Computed values

We ran r2SCAN on orthorhombic MoCo$_5$ (Cmmm, orthorhombic) (biaxially strained by +1.5% in the (100) plane) and found that its maximum first-shell bond length around molybdenum is 2.618 Å and its lattice strain perpendicular to the (100) planes is -1.889 %.